DFT results

At the DFT (LDA) level, polar orthorhombic (Pca21) Hf$_{0.5}$Zr$_{0.5}$O$_{2}$ with La on 6.25% of the cation sites and compensating vacancies on 1.56% of the O sites (Hf$_{15}$Zr$_{15}$La$_{2}$O$_{63}$ SQS (one configuration), (001) film, in-plane strain -2% biaxial, single domain, long axis labelled 1, polarization axis labelled 3 with its sense taken from the fluorite parent) (remark: not checked against measurements) shows an elastic constant C$_{11}$ of 425 GPa, an elastic constant C$_{22}$ of 365 GPa, an elastic constant C$_{33}$ of 399 GPa, an elastic constant C$_{23}$ of 147 GPa, an elastic constant C$_{13}$ of 151 GPa and an elastic constant C$_{12}$ of 189 GPa.

According to LAK on r2SCAN geometries, a Ga atom (bonded to 4 O at 1.83 to 1.89 Å) in amorphous indium gallium zinc oxide with an atomic ratio of In:Ga:Zn = 4:2:3 (defect-free quenched configuration #2) (remark: such values missed their lab check; a learned potential made the glass) has a C_Q(⁷¹Ga) of -15.5 MHz.

According to r2SCAN-D4//ωB97X-D3(BJ), the gas-phase dissociative ionization e⁻ + Cl2 → Cl⁺ + Cl + 2 e⁻ (parent molecule: chlorine) has a 0 K thermochemical threshold energy of 15.50 eV.

At the DFT-HSE06 level, tantalum-site aluminum (AlTa) in B-Ta$_{2}$O$_{5}$ (remark: a charge may not be stable) shows a no-phonon line energy for electron trapping by the defect in charge state -1 of 3.50 eV, a d$_{FC}$ (electron capture, initial charge state -1) of 1.84 eV, a mean phonon energy ħω for electron capture at q = -1 of 54 meV, a Huang–Rhys factor (lower bound) for electron capture in the -1 charge state of 34.2, a classical activation energy for non-radiative electron capture by a centre of charge -1 of 0.38 eV and a free-to-bound emission peak (radiative electron capture, initial q = -1) of 1.67 eV.

According to PBE0-D3(BJ)//ωB97X-D3(BJ), the gas-phase electron-impact dissociative ionization HSO$_{2}$ + e⁻ → H⁺ + SO$_{2}$ + 2e⁻ (remark: not checked against measurements) has a 0 K thermochemical threshold energy of 14.58 eV.

According to ωB97M-V/C-PCM//B3LYP-D4, B–O bond scission via acidic hydrolysis with H$_{3}$O⁺(aq) in the B(OH)$_{2}$–OSi(OH)$_{3}$ cluster model of borosilicate glass (3 additional explicit H₂O, etchant at 1 mol L⁻¹, alternative pathway (associative) rather than the lowest found) (remark: this method missed its lab check; probably too high, as the hydronium must stay beside the bond) has an effective activation Gibbs energy at 25 °C (maximum rise above the lowest preceding minimum, reactants included) of 81.6 kJ/mol.

According to transition-state theory on r2SCAN+rVV10, the reaction MoO2Cl2 → MoO2Cl* + Cl* at a full inhibitor layer of (diethylamino)trimethylsilane (bound by SiMe3(NEt2) → C4H10N* + SiC3H9*; 1.3 per nm²), less one molecule per cell, on bare Mo(110) (1.54 nm² cell, gas at 10 Pa) (remark: not checked against measurements; an upper limit; with estimated vibrations) has a log10(r$_{net}$ / s⁻¹) per site at 250 °C, competing reactions neglected of 4.2, a log10(r$_{net}$ / s⁻¹) per site at 400 °C, competing reactions neglected of 4.2 and a log10(r$_{net}$ / s⁻¹) per site at 550 °C, competing reactions neglected of 4.1.

At the LAK on r2SCAN geometries level, an In atom (neighbours O at 2.05, 2.08, 2.14, 2.17 and 2.19 Å; nearest metal In at 3.36 Å; 5.17 Å from the defect) at an O vacancy (charge +1; the missing O was bonded to 1 In, 1 Ga and 2 Zn; nearest metals Ga at 1.8 Å, In at 2.0 Å, Zn at 2.6 Å, Zn at 2.8 Å and Zn at 2.9 Å) in amorphous indium gallium zinc oxide with an atomic ratio of In:Ga:Zn = 3:1:2 (remark: a learned potential made the glass; the structure isn't a minimum in HSE06; this form is never the stable one in HSE06) shows a s-channel spin population in the atom's projector augmented-wave sphere of 0.002 electrons, an α minus β p-electron population in the atom's PAW sphere of 0.002 electrons and a l = 2 spin population in the atom's PAW augmentation sphere of 0.001 electrons.

At the DFT-r2SCAN level, nitrogen-site carbon (CN) in beta-Si$_{3}$N$_{4}$ in P6$_{3}$/m (charge -1, Cs symmetry, atom: the defect's C, with 3 Si as neighbours) shows a highest local vibrational mode (LVM) frequency with only this atom allowed to move of 1072 cm^-1, an Einstein wavenumber along the intermediate principal axis (all other atoms fixed) of 975 cm^-1 and an Einstein-oscillator wavenumber ν̃_E for one atom vibrating along its axis of smallest force constant in an otherwise rigid lattice of 388 cm^-1.

According to r2SCAN+rVV10 on rescaled rev-vdW-DF2 geometries, Cu in place of one Ni atom in the top plane of the ferromagnetic Ni(100) surface (remark: the same calculation in rev-vdW-DF2 missed its lab check on pure metals) has a reaction energy for substituting Cu for Ni, consuming solid Cu and forming ferromagnetic solid Ni of -0.17 eV and an energy of the impurity at this site relative to the same kind of site 5.2 Å deep (negative means more stable here) of -0.37 eV.

According to rev-vdW-DF2, SiCl on Ir(111) has a q$_{ads}$ (Bader) of 1.07 e, a work function change upon adsorption at one adsorbate per 1.03 nm² of -0.13 eV and a highest unscaled harmonic adsorbate frequency ω$_{max}$ of 624 cm^-1.

At the DFT (LDA) level, tetragonal Hf$_{0.5}$Zr$_{0.5}$O$_{2}$ (P42/nmc) (polar-phase (101) in-plane lattice, ε$_{∥}$ = 0%, this phase in its lowest-energy epitaxial orientation, single quasirandom Hf$_{16}$Zr$_{16}$O$_{64}$ supercell) (remark: not checked against measurements) shows an orientationally averaged ε$_{∞}$ of 5.40.

At the LDA on r2SCAN+rVV10 geometries level, a substrate-free HfO$_{2}$ film 5 cation layers thick, cut parallel to the (111) plane of the monoclinic P21/c crystal (4 O replaced by NH on each surface per 49 Å² cell) (remark: not checked against measurements; sensitive to the arrangement of H) shows a magnitude of the vacuum potential step across the slab of 0.00 eV.

At the ωB97M-V without VV10//ωB97X-D3(BJ) level, gaseous IrI (name: iridium monoiodide) (remark: not checked against measurements) shows an isotropic static electronic polarizability of 11.4 Å³.

At the detailed balance with unit sticking on r2SCAN+rVV10//rev-vdW-DF2 level, CO$_{2}$(ads) on Al-terminated CuAl$_{2}$(001), θ phase (remark: the same calculation in rev-vdW-DF2 missed its lab check on binding energies) shows a log10 of the desorption rate constant in s⁻¹ at 200 °C of -1.4, a log10 of the desorption rate constant in s⁻¹ at 300 °C of 1.7 and a log10 of the desorption rate constant in s⁻¹ at 400 °C of 3.9.

According to HSE06 on r2SCAN geometries, a Zn atom (neighbours O at 1.96, 1.96 and 1.99 Å; nearest metal Zn at 2.95 Å; 1.91 Å from the defect) with the most spin in its sphere at an O vacancy (charge +1; the missing O was bonded to 2 Ga and 1 Zn; nearest metals Zn at 1.9 Å, Ga at 2.1 Å, Ga at 2.3 Å, Ga at 3.2 Å and Zn at 3.2 Å) in amorphous GaZnO_x (Ga/Zn = 1/1) (remark: not checked against measurements; a learned potential made the glass; it may ionize in a larger cell; the isotropic part lacks core polarization; this form is never the stable one in HSE06) has an a$_{iso}$(⁶⁷Zn) of 440 MHz, a smallest-magnitude principal component of the zinc-67 hyperfine interaction of 430 MHz, a ⁶⁷Zn HFC tensor principal value of intermediate magnitude of 431 MHz and a largest-magnitude principal value of the ⁶⁷Zn hyperfine tensor of 459 MHz.